[r²SCAN + SOC] Sc2Mn3Rh (P63/mmc): Mn orbital moment for magnetization along the b axis = 0.010 μB, Rh orbital moment for magnetization along the b axis = 0.008 μB, orbital magnetic moment of manganese with spins along [210] = 0.013 μB, orbital magnetic moment of rhodium with spins along [210] = 0.006 μB
[r²SCAN + SOC] VCo6Si (P4/mmm, tetragonal): Si orbital moment for magnetization along the c axis = -0.002 μB, orbital moment μ_L of Si for spins parallel to the a axis = -0.002 μB
[r²SCAN + SOC] La4Cu6MnS10 (P-1, triclinic): m_orb(Mn) for M ∥ [−0.43 1 0.30] = 0.005 μB, m_orb(Mn) for M ∥ [0.20 −0.38 1] = 0.004 μB
[r²SCAN + SOC] Fe6AlSi (P4/mmm, tetragonal): Al orbital moment for magnetization along the c axis = -0.002 μB, Si orbital moment for magnetization along the c axis = -0.003 μB, orbital moment μ_L of Al for spins parallel to the a axis = -0.001 μB, orbital moment μ_L of Si for spins parallel to the a axis = -0.003 μB
[r²SCAN + SOC] monoclinic FePO4: m_orb(Fe) for M ∥ [0.15 0 1] = 0.014 μB, Fe orbital moment for magnetization along the b axis = 0.014 μB
[r²SCAN + SOC] La2Fe2Si2B (C2/m, monoclinic): m_orb(Fe) for M ∥ [0.88 0 1] = 0.042 μB, m_orb(Si) for M ∥ [0.88 0 1] = 0.000 μB, m_orb(Fe) for M ∥ [−0.12 0 1] = 0.042 μB, m_orb(Si) for M ∥ [−0.12 0 1] = -0.002 μB
[r²SCAN + SOC] CrRh5Al4 (P4/mmm): Cr orbital moment for magnetization along the c axis = 0.001 μB, orbital moment μ_L of Cr for spins parallel to the a axis = 0.014 μB
[r²SCAN + SOC] TaVMn2Fe2Ge2 (P-4m2, tetragonal): Mn orbital moment for magnetization along the c axis = 0.023 μB, orbital magnetic moment of tantalum with spins along [110] = -0.044 μB, orbital magnetic moment of vanadium with spins along [110] = -0.030 μB
[r²SCAN + SOC] VPd3Cu2 (P4/mmm, tetragonal): V orbital moment for magnetization along the b axis = 0.013 μB, orbital moment μ_L of V for spins parallel to the a axis = 0.009 μB
[r²SCAN + SOC] V2SnC (R-3m, rhombohedral): Sn orbital moment for magnetization along the c axis = -0.002 μB, orbital magnetic moment of tin with spins along [110] = -0.003 μB
[r²SCAN + SOC] TiVIn2 (P4/mmm): Ti orbital moment for magnetization along the c axis = -0.023 μB, orbital moment μ_L of Ti for spins parallel to the a axis = -0.033 μB
[r²SCAN + SOC] Mn3Fe2RhAs3 (Amm2): Fe orbital moment for magnetization along the c axis = 0.045 μB, orbital moment μ_L of Fe for spins parallel to the a axis = 0.035 μB, orbital moment μ_L of Rh for spins parallel to the a axis = -0.012 μB
[r²SCAN + SOC] TiMnRu2 (P4/mmm, tetragonal): Mn orbital moment for magnetization along the c axis = 0.031 μB, Ru orbital moment for magnetization along the c axis = 0.019 μB, orbital moment μ_L of Mn for spins parallel to the a axis = 0.028 μB, orbital moment μ_L of Ru for spins parallel to the a axis = 0.020 μB
[r²SCAN + SOC] LiCa3RuO6 (R-3c, rhombohedral): Ru orbital moment for magnetization along the c axis = -0.011 μB, orbital moment μ_L of Ru for spins parallel to the a axis = -0.012 μB
[r²SCAN + SOC] CoPt5 (P4/mmm, tetragonal): Co orbital moment for magnetization along the c axis = 0.081 μB, orbital moment μ_L of Co for spins parallel to the a axis = 0.048 μB
[r²SCAN + SOC] NbFePt4 (C2/m, monoclinic): m_orb(Nb) for M ∥ [−0.13 0 1] = -0.018 μB, m_orb(Fe) for M ∥ [−0.13 0 1] = 0.061 μB, m_orb(Nb) for M ∥ [1 0 0.44] = -0.019 μB, m_orb(Fe) for M ∥ [1 0 0.44] = 0.052 μB
[r²SCAN + SOC] MnFe3Pd12 (P4/mmm): Mn orbital moment for magnetization along the c axis = 0.013 μB, orbital moment μ_L of Mn for spins parallel to the a axis = 0.013 μB
[r²SCAN + SOC] CrMnAu2 (I-4m2, tetragonal): Mn orbital moment for magnetization along the c axis = 0.001 μB, orbital moment μ_L of Cr for spins parallel to the a axis = -0.017 μB, orbital moment μ_L of Mn for spins parallel to the a axis = 0.005 μB
[r²SCAN + SOC] Ba3EuBr4F4 (P4mm, tetragonal): Eu orbital moment for magnetization along the c axis = -0.003 μB, orbital moment μ_L of Eu for spins parallel to the a axis = 0.000 μB
[r²SCAN + SOC] FrKMnBr4 (P21/m): m_orb(Mn) for M ∥ [1 0 0.52] = 0.015 μB, Mn orbital moment for magnetization along the b axis = 0.014 μB
[r²SCAN + SOC] AgCrSe2 (R3m, rhombohedral): Ag orbital moment for magnetization along the c axis = 0.002 μB, Cr orbital moment for magnetization along the c axis = -0.001 μB, orbital moment μ_L of Ag for spins parallel to the a axis = 0.002 μB, orbital moment μ_L of Cr for spins parallel to the a axis = -0.005 μB
[r²SCAN + SOC] FeNiPdPt (I-4m2): Fe orbital moment for magnetization along the c axis = 0.077 μB, Pd orbital moment for magnetization along the c axis = 0.003 μB, Pt orbital moment for magnetization along the c axis = 0.127 μB, orbital moment μ_L of Fe for spins parallel to the a axis = 0.079 μB, orbital moment μ_L of Ni for spins parallel to the a axis = 0.053 μB
[r²SCAN + SOC] RhPdPt2 (P4/mmm, tetragonal): Rh orbital moment for magnetization along the c axis = 0.097 μB, Pd orbital moment for magnetization along the c axis = 0.002 μB, Pt orbital moment for magnetization along the c axis = 0.088 μB, orbital moment μ_L of Rh for spins parallel to the a axis = 0.075 μB, orbital moment μ_L of Pd for spins parallel to the a axis = -0.010 μB, orbital moment μ_L of Pt for spins parallel to the a axis = 0.096 μB
[r²SCAN + SOC] Zr3Fe2Pd (P4/mmm, tetragonal): orbital moment μ_L of Fe for spins parallel to the a axis = 0.040 μB
[r²SCAN + SOC] Sr2Mn2SnO8 (C2/m): m_orb(Mn) for M ∥ [1 0 0.08] = -0.016 μB, m_orb(Mn) for M ∥ [0.14 0 1] = -0.015 μB
[r²SCAN + SOC] FePt8Ga2 (C2/m, monoclinic): Fe orbital moment for magnetization along the b axis = 0.055 μB, m_orb(Fe) for M ∥ [0.46 0 1] = 0.060 μB
[r²SCAN + SOC] BiCrSe3 (P21/m, monoclinic): m_orb(Bi) for M ∥ [1 0 0.70] = -0.007 μB, m_orb(Cr) for M ∥ [1 0 0.70] = -0.002 μB, orbital magnetic moment of bismuth with spins along [4 0 −3] = -0.012 μB, orbital magnetic moment of chromium with spins along [4 0 −3] = -0.003 μB
[r²SCAN + SOC] Ni8Rh2Ge (C2/m, monoclinic): Rh orbital moment for magnetization along the b axis = 0.047 μB, m_orb(Rh) for M ∥ [1 0 −0.21] = 0.054 μB
[r²SCAN + SOC] CrFe7Al4 (P-3m1): orbital moment μ_L of Cr for spins parallel to the a axis = -0.013 μB
[r²SCAN + SOC] Hf2Co2Si (Cmmm, orthorhombic): Hf orbital moment for magnetization along the c axis = -0.016 μB, Si orbital moment for magnetization along the c axis = 0.002 μB, Hf orbital moment for magnetization along the b axis = -0.006 μB, Co orbital moment for magnetization along the b axis = 0.049 μB, Si orbital moment for magnetization along the b axis = -0.003 μB
[r²SCAN + SOC] Ti3NbCo (C2/m, monoclinic): m_orb(Co) for M ∥ [1 0 0.42] = 0.044 μB
[r²SCAN + SOC] Sc2MnInC (P4/mmm, tetragonal): Mn orbital moment for magnetization along the c axis = 0.018 μB, In orbital moment for magnetization along the c axis = 0.003 μB, orbital moment μ_L of Mn for spins parallel to the a axis = 0.005 μB, orbital moment μ_L of In for spins parallel to the a axis = 0.003 μB